Simulation summary

Na5LiS6 (space group Amm2) | GGA-PBE (remark: without LO-TO splitting) | highest optical phonon frequency at Γ 470 cm-1
HfGeO4 (space group P321, trigonal), at 0.5 GPa | HSE06@PBE | calculated bandgap 5.8 eV
Mg7SeTe6 (space group R-3m), +2.4% biaxial strain in the (0001) plane | GGA-PBE | strain component in the direction normal to (0001) -1.457 %
NbNaN2 (space group R-3m, rhombohedral), -1% uniaxial strain along [1-100] | GGA-PBE | volume 12 Å^3/atom
LiAg2Al (space group P4/mmm), +1.5% biaxial strain in the (001) plane | GGA-PBE (remark: without LO-TO splitting) | highest optical phonon frequency at Γ 349 cm-1
Sc2Ge2Te5 (space group P-3m1, trigonal) | rev-vdW-DF2 | volume 29 Å^3/atom
NbSiC2 (space group R3m), +2.25% shear strain between [1-100] and [11-20] | GGA-PBEsol | density of states within about 0.2 eV of the Fermi energy 0.463 states/eV per atom | average electron speed at the Fermi level 3.363 10⁵ m/s
Hf2ZrSi3O12 (space group P1) | GGA-PBE (remark: doubtful: it includes the strain energy of another functional's geometry) | formation energy -3.1 eV/atom